{"formula": "WMoSn", "sg": "I4/mmm", "case": "biaxial ε_∥ = +0.5%, (001) plane", "xc": "vdW-DF3-opt2", "theoretical band gap [eV]": 0.0}
{"formula": "Zn2ScNO2", "sg": "Cmc2_1", "xc": "PBE0", "theoretical band gap [eV]": 4.1}
{"formula": "barium yttrium oxide", "sg": "Fd-3m", "xc": "DD-RSH-CAM", "theoretical band gap [eV]": 6.3}
{"formula": "YAgSeS", "sg": "P3m1", "case": "biaxial ε_∥ = +1%, (0001) plane", "xc": "r2SCANh", "theoretical band gap [eV]": 2.8}
{"formula": "YGe2NbO8", "sg": "I-4", "case": "in the unit cell of ScGe2NbO8", "xc": "CAM-B3LYP", "theoretical band gap [eV]": 7.9}
{"formula": "Mg3PtCu2", "sg": "P4/mmm", "xc": "HISS", "theoretical band gap [eV]": 0.0}
{"formula": "MgZn2Se2Te", "sg": "Cm", "xc": "evGW0@r2SCAN", "theoretical band gap [eV]": 3.0}
{"formula": "CaSc2In3", "sg": "P4/mmm", "xc": "HISS", "theoretical band gap [eV]": 0.0}
{"formula": "ordered CaGe0.5Si0.5N2", "sg": "I-4", "xc": "AK13", "theoretical band gap [eV]": 4.9}
{"formula": "MgCd2Sn", "sg": "P4/mmm", "case": "on the lattice of MgAg2Sn", "xc": "HSE06", "theoretical band gap [eV]": 0.0}
{"formula": "Zr6GaSi", "sg": "P-6m2", "xc": "HSE06", "theoretical band gap [eV]": 0.0}
{"formula": "AgBiF4", "sg": "I4_1/amd", "xc": "r2SCAN+SOC", "theoretical band gap [eV]": 2.8}
{"formula": "FeHfSb2", "sg": "P-3m1", "xc": "LAK", "theoretical band gap [eV]": 0.0}
{"formula": "HgGaCl4", "sg": "P-1", "xc": "RS-DDH", "theoretical band gap [eV]": 4.8}
{"formula": "Ta2PtPd", "sg": "Cmmm", "case": "under biaxial strain of +1.5% in the (001) plane, other dimensions fixed", "xc": "HSE06", "theoretical band gap [eV]": 0.0}
{"formula": "ordered Nb4Al0.5Ga0.5Ge", "sg": "P422", "xc": "HSE12s", "theoretical band gap [eV]": 0.0}